Simulation summary

| formula | case | functional | longest C–O bond in the adsorbed species [angstrom] |
|---|---|---|---|
| Al(acac)(CH₃) on the Mo(321) surface | acac: acetylacetonate | rev-vdW-DF2 | 1.43 |